Calculated properties

## B1 strontium monotelluride, ε$_{biax}$ = -0.8% in the (001) plane
DFT-PBE results
remark: without LO-TO splitting
highest Γ-point phonon frequency: 121 cm-1

## SnWS$_3$Se in P3m1, #156
SevenNet-l3i5 (machine-learned potential) results
remark: doubtful: it includes the strain energy of another functional's geometry
ΔE$_f$: -0.3 eV per atom

## K$_3$BiO$_3$ in P2$_1$3, #198, ε$_{biax}$ = -0.75% in the (111) plane
PET-OMAD-S+D3(BJ) (machine-learned potential) results
mean atomic volume: 19 A^3/atom

## Ti3VC2N2 in R3m
DFT-PBE results
calculated E$_{gap}$: 0.0 eV

## CsPbIF$_2$ in P4/mmm, #123
SevenNet-l3i5 (machine-learned potential) results
softest optical mode frequency at q = 0 (negative if unstable): -110.8 cm-1

## boron monoarsenide in P6$_3$/mmc, #194, under biaxial strain of +1% in the (0001) plane, other dimensions fixed
rev-vdW-DF2 results
softest optical mode frequency at q = 0 (negative if unstable): 26.78 cm-1

## WMoSe4, sheet, +1.5% uniaxial strain in its plane, at right angles to a shortest lattice vector, other dimensions held
GFN1-xTB (tight binding) results
remark: without LO-TO splitting
highest Γ-point phonon frequency: 305 cm-1

## Zn2GaAl3O8 in R-3m
SevenNet-0 (machine-learned potential) results
remark: without LO-TO splitting
highest Γ-point phonon frequency: 710 cm-1

## SbTe in Fm-3m, started as R-3m
PBE+D3(BJ) results
remark: doubtful
near-Fermi-level density of states (DOS, window half-width ≈ 0.2 eV): 0.657 states/eV per atom

## In3GaSbAs3 in Pm, -2.25% biaxial strain in the (001) plane, other dimensions held
PET-OMat-S (machine-learned potential) results
strain energy per atom: 10.78 meV atom⁻¹
mean in-plane normal stress in the tension-positive convention: -2.687 GPa

## Zn3SeTe2 in C222
DFT-PBEsol results
calculated direct band gap: 0.372 eV

## PdN$_6$H$_{12}$O$_4$ in C2/m, #12, under biaxial strain of +3.6% in the (001) plane, other dimensions fixed
r2SCAN+rVV10 results
calculated E$_{gap}$: 0.3 eV